Computed values

compound  space group  case  functional  remark  result
Au$_{5}$Sr  P6/mmm, hexagonal  -  HSE06  not checked against measurements  product ρλ of resistivity and mean free path (constant mean free path, along a) 17.2 ×10⁻¹⁶ Ω m²; product ρλ of resistivity and mean free path (constant mean free path, along c) 8.87 ×10⁻¹⁶ Ω m²; product ρλ of resistivity and mean free path (constant mean free path, averaged over directions) 13.1 ×10⁻¹⁶ Ω m²
single gas-phase pair of neutral K and Pt atoms  -  state: lowest found, energy reference: free atoms  scalar-relativistic LDA  not checked against measurements; lacks spin-orbit coupling, which matters here  interaction energy (1.6 Å apart) 5.573 eV; interaction energy (1.8 Å apart) 0.020 eV; interaction energy (2 Å apart) -1.977 eV; interaction energy (2.2 Å apart) -2.617 eV
gas-phase protolysis Ru(C2H5)Cp(CO)2 + HCOOH → Ru(HCOO)Cp(CO)2 + C2H6  -  -  transition-state theory with Eckart tunneling on r2SCAN-D4//ωB97X-D3(BJ)  the same calculation in ωB97M-V missed its lab check on rates; one step's saddle wasn't found in DFT  log10 of the rate constant in cm³ molecule⁻¹ s⁻¹ (100 °C, high-pressure limit) -28.7; log10 of the rate constant in cm³ molecule⁻¹ s⁻¹ (200 °C, high-pressure limit) -25.8; log10 of the rate constant in cm³ molecule⁻¹ s⁻¹ (300 °C, high-pressure limit) -23.9; log10 of the rate constant in cm³ molecule⁻¹ s⁻¹ (400 °C, high-pressure limit) -22.5
an O vacancy near the interface of SiO2 on 4H-SiC(11-20)  -  4.7 Å into the amorphous SiO2 from interface 2, at a site bonded to 2 Si  TASK  one site in one model; one charge is only metastable; the same calculation in HSE06 missed its lab check  transition level above valence band of 4H-SiC (+1/0) -0.54 eV